Calculated properties

r²SCAN gives Ca3Zn4 [Cmcm] a dNN(Zn–Zn) of 2.58 Å and a minimum Ca–Zn interatomic distance of 3.07 Å. r²SCAN predicts that Ag3 Ca1 Sb2 [Immm, orthorhombic] has a dNN(Ag–Ag) of 2.71 Å, a minimum Ag–Sb interatomic distance of 2.76 Å and a minimum Ca–Ag interatomic distance of 3.14 Å. r²SCAN predicts that Ge5 Mg9 [R-3, rhombohedral] has a minimum Mg–Ge interatomic distance of 2.69 Å. r2SCAN+U predicts that Ba12V4O19 [C2/m] has a minimum V–O interatomic distance of 1.81 Å and a minimum Ba–O interatomic distance of 2.57 Å. r²SCAN gives Al8 Fe4 Th1 [I4/mmm, tetragonal] a dNN(Fe–Fe) of 2.50 Å, a minimum Fe–Al interatomic distance of 2.55 Å and a minimum Th–Al interatomic distance of 3.07 Å. r2SCAN+rVV10 predicts that RhRuTe6 [P-1] has a minimum Ru–Te interatomic distance of 2.62 Å and a minimum Rh–Te interatomic distance of 2.64 Å. r2SCAN+rVV10 predicts that chlorine monofluoride [P21/c, monoclinic] has a minimum Cl–F interatomic distance of 1.66 Å. r²SCAN predicts that SrPd4CuSb2 [R-3m] has a minimum Pd–Cu interatomic distance of 2.49 Å, a minimum Pd–Sb interatomic distance of 2.62 Å and a minimum Sr–Pd interatomic distance of 3.32 Å. r²SCAN gives Ca1 Ge2 Ir1 [Immm, orthorhombic] a minimum Ir–Ge interatomic distance of 2.46 Å, a minimum Ca–Ge interatomic distance of 2.98 Å and a minimum Ca–Ir interatomic distance of 3.22 Å. r²SCAN predicts that Ag4 Au1 Y5 [P4/mmm, tetragonal] has a minimum Y–Au interatomic distance of 3.10 Å and a minimum Y–Ag interatomic distance of 3.13 Å. r²SCAN predicts that MgCo4Zn8 [I4/mmm] has a dNN(Co–Co) of 2.45 Å, a minimum Co–Zn interatomic distance of 2.47 Å and a minimum Mg–Zn interatomic distance of 2.80 Å. r²SCAN gives Cu9 Ho1 Mg2 [P63/mmc, hexagonal] a dNN(Cu–Cu) of 2.45 Å, a minimum Ho–Cu interatomic distance of 2.86 Å and a minimum Mg–Cu interatomic distance of 2.87 Å. r²SCAN gives Ag1 O8 S2 Zn1 [C2/m, monoclinic] a minimum S–O interatomic distance of 1.46 Å, a minimum Zn–O interatomic distance of 2.01 Å and a minimum Ag–O interatomic distance of 2.12 Å. r2SCAN+rVV10 gives Br4 I1 [P1, triclinic] a dNN(Br–Br) of 2.39 Å and a minimum I–Br interatomic distance of 2.52 Å. r²SCAN predicts that Ni4 Ru1 W1 [Cmmm, orthorhombic] has a dNN(Ni–Ni) of 2.47 Å, a minimum Ni–Ru interatomic distance of 2.56 Å and a minimum W–Ni interatomic distance of 2.56 Å. r2SCAN+U gives Mn2 O6 Zr1 [C2/m, monoclinic] a minimum Mn–O interatomic distance of 1.83 Å and a minimum Zr–O interatomic distance of 2.09 Å. r²SCAN gives Pr1 Re4 Si2 [Cmmm, orthorhombic] a dNN(Si–Si) of 2.52 Å, a minimum Re–Si interatomic distance of 2.53 Å and a minimum Pr–Si interatomic distance of 3.20 Å. r2SCAN+rVV10 predicts that H2 I4 Nd1 Tb1 [P-6m2, hexagonal] has a minimum Nd–H interatomic distance of 2.34 Å, a minimum Tb–H interatomic distance of 2.34 Å, a minimum Tb–I interatomic distance of 3.14 Å and a minimum Nd–I interatomic distance of 3.20 Å. r2SCAN+U gives Cu3FeCmTi3O12 [R-3] a minimum Ti–O interatomic distance of 1.94 Å, a minimum Cu–O interatomic distance of 1.96 Å, a minimum Fe–O interatomic distance of 2.02 Å and a shortest Cm–O bond length of 2.59 Å. r2SCAN+rVV10 gives C20H16N4O16Yb2 [P-1, triclinic] a minimum H–O interatomic distance of 0.99 Å, a minimum N–H interatomic distance of 1.02 Å, a minimum H–C interatomic distance of 1.08 Å, a minimum C–O interatomic distance of 1.24 Å, a minimum N–C interatomic distance of 1.32 Å and a dNN(C–C) of 1.39 Å. r²SCAN predicts that Au2 Hf1 In1 [Fm-3m, cubic] has a minimum Au–Hf interatomic distance of 2.92 Å and a minimum Au–In interatomic distance of 2.92 Å. r²SCAN gives Sr2PdH6 [I4/mmm] a minimum Pd–H interatomic distance of 1.67 Å and a minimum Sr–H interatomic distance of 2.41 Å. r²SCAN predicts that C4 Ta2 V3 [C2/m, monoclinic] has a minimum V–C interatomic distance of 1.97 Å and a minimum Ta–C interatomic distance of 2.10 Å. r2SCAN+rVV10 predicts that Ce1 Pd3 Rb2 S6 [Fmmm, orthorhombic] has a minimum Pd–S interatomic distance of 2.34 Å, a minimum Ce–S interatomic distance of 2.75 Å and a minimum Rb–S interatomic distance of 3.27 Å.